DFT results

MS-PBEl predicts that ordered GaBr0.5Cl0.5 (Amm2, no. 38) (remark: doubtful: it includes the strain energy of another functional's geometry) has an energy of mixing from GaCl and GaBr in the Cmcm structure of -0.072 meV/atom.